DFT-r2SCAN run on Al3Hf5N (P63/mcm, no. 193), isolated Ni impurity (remark: it replaces Hf; with a chemical potential of -0.28 eV for the replaced atom) finished: solution energy E_sol (elemental solute reference) = -0.27 eV
DFT-r2SCAN run on orthorhombic nickel germanide, isolated Ga impurity (remark: it replaces Ge; with a chemical potential of -0.23 eV for the replaced atom) finished: solution energy E_sol (elemental solute reference) = -0.46 eV
DFT-r2SCAN run on TbLiGe (P-62m, no. 189), isolated As impurity (remark: it replaces Ge; with a chemical potential of -2.46 eV for the replaced atom) finished: solution energy E_sol (elemental solute reference) = -3.74 eV
DFT-r2SCAN run on B2 FeRh (Pm-3m), dilute Pd solute (remark: it replaces Fe; with a chemical potential of -0.46 eV for the replaced atom) finished: solution energy E_sol (elemental solute reference) = -0.06 eV
DFT-r2SCAN run on Pd2Y3Si3 (Cmcm, no. 63), isolated Bi impurity (remark: it replaces Si; with a chemical potential of -1.31 eV for the replaced atom) finished: solution energy E_sol (elemental solute reference) = -0.96 eV
DFT-r2SCAN run on B2 CoFe, isolated Sr impurity (remark: it replaces Fe; with a chemical potential of -0.43 eV for the replaced atom) finished: solution energy E_sol (elemental solute reference) = 4.94 eV
DFT-r2SCAN run on layered perovskite Sr2RuO4 (I4/mmm), dilute Co solute (remark: it replaces Ru; with a chemical potential of -0.86 eV for the replaced atom) finished: solution energy E_sol (elemental solute reference) = -1.46 eV
DFT-r2SCAN run on rhombohedral B13C2, isolated Nb impurity (remark: it replaces C; with a chemical potential of -0.69 eV for the replaced atom) finished: solution energy E_sol (elemental solute reference) = -2.16 eV
DFT-r2SCAN run on Ta3AlC2 (P63/mmc), dilute Co solute (remark: it replaces Al; with a chemical potential of -0.37 eV for the replaced atom) finished: solution energy E_sol (elemental solute reference) = 1.07 eV
DFT-r2SCAN run on Mo6BaS8 (R-3, no. 148), isolated Zn impurity (remark: it replaces Ba; with a chemical potential of -4.17 eV for the replaced atom) finished: solution energy E_sol (elemental solute reference) = 0.73 eV
DFT-r2SCAN run on WFeB (Pnma), dilute Cr solute (remark: it replaces Fe; with a chemical potential of 0.0 eV for the replaced atom) finished: solution energy E_sol (elemental solute reference) = 0.14 eV
DFT-r2SCAN run on AgCu7 (Fm-3m, no. 225), isolated Te impurity (remark: it replaces Cu; with a chemical potential of 0.0 eV for the replaced atom) finished: solution energy E_sol (elemental solute reference) = 0.72 eV
DFT-r2SCAN run on CuZrSiP (P4/nmm, no. 129), isolated Ca impurity (remark: it replaces Zr; with a chemical potential of -2.56 eV for the replaced atom) finished: solution energy E_sol (elemental solute reference) = -1.06 eV
DFT-r2SCAN run on MoB (I41/amd), dilute Hf solute on Mo's site (remark: with a chemical potential of -0.75 eV for the replaced atom) finished: solution energy E_sol (elemental solute reference) = -1.51 eV
DFT-r2SCAN run on W3Fe3N (Fd-3m), dilute Al solute (remark: it replaces Fe; with a chemical potential of 0.0 eV for the replaced atom) finished: solution energy E_sol (elemental solute reference) = -1.12 eV
DFT-r2SCAN run on NbTi7N8 (Fm-3m, no. 225), isolated Sb impurity (remark: it replaces Nb; with a chemical potential of -1.65 eV for the replaced atom) finished: solution energy E_sol (elemental solute reference) = 4.82 eV
DFT-r2SCAN run on SrRuO3 (I4/mcm), dilute Si solute (remark: it replaces Ru; with a chemical potential of -1.12 eV for the replaced atom) finished: solution energy E_sol (elemental solute reference) = -5.50 eV
DFT-r2SCAN run on Pt3Ni (P4/mmm, no. 123), isolated Sn impurity (remark: it replaces Pt; with a chemical potential of -0.03 eV for the replaced atom) finished: solution energy E_sol (elemental solute reference) = -1.00 eV
DFT-r2SCAN run on D023-Ga3Zr, isolated Cu impurity (remark: it replaces Ga; with a chemical potential of -0.16 eV for the replaced atom) finished: solution energy E_sol (elemental solute reference) = -0.23 eV
DFT-r2SCAN run on CuAl2-type diiron boride, isolated S impurity (remark: it replaces B; with a chemical potential of -0.73 eV for the replaced atom) finished: solution energy E_sol (elemental solute reference) = 0.93 eV
DFT-r2SCAN run on fluorite-type nickel disilicide, isolated V impurity (remark: it replaces Si; with a chemical potential of -0.1 eV for the replaced atom) finished: solution energy E_sol (elemental solute reference) = -0.16 eV
DFT-r2SCAN run on NiPd2Te2 (Ibam), dilute Mn solute (remark: it replaces Pd; with a chemical potential of -0.42 eV for the replaced atom) finished: solution energy E_sol (elemental solute reference) = -0.41 eV
DFT-r2SCAN run on CaF2-type cobalt disilicide, isolated V impurity (remark: it replaces Si; with a chemical potential of -0.25 eV for the replaced atom) finished: solution energy E_sol (elemental solute reference) = -0.17 eV
DFT-r2SCAN run on Pd2Si (palladium silicide) (P-62m, no. 189), isolated Al impurity (remark: it replaces Si; with a chemical potential of -1.28 eV for the replaced atom) finished: solution energy E_sol (elemental solute reference) = -1.76 eV